Simulation summary

compound  space group  case  theory  remark  result
X1-Lu2SiO5  -  Hf atom occupying a Lu lattice site (site 2 of 2), substituted fraction x = 1/8  vdW-DF-cx  -  net spin moment of the cell 0.999 μB
2H-AgAlO2  -  Ni atom occupying an Ag lattice site, substituted fraction x = 1/8  PBEsol+SOC  -  net spin moment of the cell 1.001 μB; largest spin moment on one atom 0.736 μB; largest orbital moment on one atom, in size 0.222 μB
trigonal Al3 Ga1 In2 P6  P3m1, No. 156  Hf atom occupying an In lattice site (site 1 of 2), substituted fraction x = 1/6  r2SCAN meta-GGA  doubtful  net spin moment of the cell 0.495 μB; largest spin moment on one atom 0.189 μB
columbite TiO2  -  Ag atom occupying a Ti lattice site, substituted fraction x = 1/8  r2SCAN+rVV10  -  net spin moment of the cell 1 μB; largest spin moment on one atom 0.351 μB
GeS2  I-42d  Nb substituting for Ge, 1 in 10  r2SCAN+rVV10  -  net spin moment of the cell 1 μB; largest spin moment on one atom 0.536 μB
MoO3-II  P21/m  In substituting for Mo, 1 in 8  r2SCAN meta-GGA  -  net spin moment of the cell 3 μB; largest spin moment on one atom 1.519 μB
monoclinic F4 H1 K1 O1 Te1  P2_1, No. 4  neutral missing F atom (site 3 of 4), 32-atom supercell  TM  -  net spin moment of the cell 1 μB; largest spin moment on one atom 0.374 μB
orthorhombic As1 Fe1 O4  Pmn2_1, No. 31  Pb atom occupying a Fe lattice site, substituted fraction x = 1/4  r2SCAN meta-GGA  not the ground state  net spin moment of the cell 14.06 μB; largest spin moment on one atom 4.090 μB
rhombohedral Ni1 Ru1 Si2 Ta2  R3m, No. 160  neutral Si-on-Ni antisite defect, 24-atom supercell  DFT-LDA  -  net spin moment of the cell 0.001 μB; largest spin moment on one atom 0.000 μB
rhombohedral O6 Sc1 Y3  R-3, No. 148  Mn atom occupying an Y lattice site, 8.33% Mn-doped  r2SCAN+rVV10  -  net spin moment of the cell 4 μB; largest spin moment on one atom 3.482 μB
rhombohedral Cl5 Cu1 Li4  R3m, No. 160  neutral missing Li atom (site 1 of 4), 40-atom supercell  r2SCAN meta-GGA  doubtful: the moment doesn't fit the electron count, so bands are partly filled on this k-mesh  net spin moment of the cell 0.781 μB; largest spin moment on one atom 0.169 μB
trigonal F6 Ga1 Ni1 Tl1  P312, No. 149  neutral O interstitial, 27-atom supercell  r2SCAN meta-GGA  -  net spin moment of the cell 6 μB; largest spin moment on one atom 1.755 μB
rhombohedral F3 O3 Rb3 W1  R3, No. 146  P atom occupying an O lattice site, substituted fraction x = 1/9  optB88-vdW  -  net spin moment of the cell 1 μB; largest spin moment on one atom 0.717 μB
h-YInO3  -  Ca atom occupying an Y lattice site (site 2 of 2), substituted fraction x = 1/6  HLE17  -  net spin moment of the cell 1 μB; largest spin moment on one atom 0.122 μB
wolframite NiWO4  -  H atom occupying an O lattice site (next to 1 Ni and 2 W), 6.25% H-doped  r2SCAN meta-GGA  not the ground state  net spin moment of the cell 7 μB; largest spin moment on one atom 1.635 μB
Cu2Sb-type MnAlGe  P4/nmm  As substituting for Ge, 1 in 8  DFT (PBEsol)  doubtful  net spin moment of the cell 13.27 μB
K2VCl3F  Immm  S substituting for Cl (next to 1 V), 1 in 15  DFT (PBEsol)  not the ground state  net spin moment of the cell 14 μB; largest spin moment on one atom 2.204 μB
6H-ZnS  -  Pt atom occupying a Zn lattice site (site 1 of 3), 4.17% Pt-doped  DFT (PBEsol)  doubtful  net spin moment of the cell 0.222 μB; largest spin moment on one atom 0.087 μB
orthorhombic La3 O6 Sc1  Amm2, No. 38  F atom occupying an O lattice site (next to 2 Sc), substituted fraction x = 1/18  r2SCAN+D3(BJ)-ATM  -  net spin moment of the cell 1 μB; largest spin moment on one atom 0.091 μB
rhombohedral NdAl3B4O12  -  neutral B-on-Al antisite defect, 40-atom supercell  HSE06 hybrid DFT  -  net spin moment of the cell 6 μB; largest spin moment on one atom 2.896 μB
monoclinic Fe2 O7 P2  P2_1/c, No. 14  neutral missing O atom (site 1 of 4), 44-atom supercell  r2SCAN+rVV10  -  net spin moment of the cell 32 μB; largest spin moment on one atom 3.580 μB
tetragonal Na1 Nd1 O4 Ti1  P4/nmm, No. 129  Cl atom occupying an O lattice site (4-fold site), 6.25% Cl-doped  DFT (PBEsol)  doubtful  net spin moment of the cell 12.75 μB; largest spin moment on one atom 2.937 μB
tetragonal Ge1 O6 Sc1 Ta1  P4_2nm, No. 102  Ti atom occupying a Sc lattice site, substituted fraction x = 1/4  SCAN+rVV10  -  net spin moment of the cell 0.999 μB; largest spin moment on one atom 0.659 μB
orthorhombic As1 F6 H2 Li1 O1  Imma, No. 74  neutral missing Li atom, 44-atom supercell  DFT (PBEsol)  -  net spin moment of the cell 1 μB
trigonal Na2 O3 S1  P-3, No. 147  neutral missing Na atom (site 1 of 3), 36-atom supercell  HLE16  -  net spin moment of the cell 1 μB; largest spin moment on one atom 0.039 μB
trigonal Hf3 S2 Se6 Ti1  P3m1, No. 156  neutral missing Hf atom (site 1 of 3), 48-atom supercell  rVV10  doubtful  net spin moment of the cell 0.169 μB; largest spin moment on one atom 0.023 μB
monoclinic S3 Ti1  P2_1/m, No. 11  Al atom occupying a Ti lattice site, substituted fraction x = 1/8  rVV10  doubtful  net spin moment of the cell 0.183 μB; largest spin moment on one atom 0.020 μB
rhombohedral Ca3 O6 U1  R-3, No. 148  neutral missing U atom (site 1 of 2), 40-atom supercell  r2SCAN meta-GGA  -  net spin moment of the cell 6 μB; largest spin moment on one atom 0.836 μB
Sr4IrO6  R-3c  P substituting for O, 1 in 24  DFT (PBEsol)  -  net spin moment of the cell 1 μB; largest spin moment on one atom 0.342 μB
triclinic Cd2 Hg1 S3  P1, No. 1  Cu atom occupying a Cd lattice site (site 2 of 3), substituted fraction x = 1/12  DFT-LDA  doubtful  net spin moment of the cell 0.407 μB; largest spin moment on one atom 0.126 μB
PbFCl-type EuOCl  P4/nmm  H substituting for O, 1 in 8  HSE06 hybrid DFT  -  net spin moment of the cell 49 μB
hexagonal K3Bi  P63/mmc  Sn substituting for Bi, 1 in 6  r2SCAN meta-GGA  -  net spin moment of the cell 1.093 μB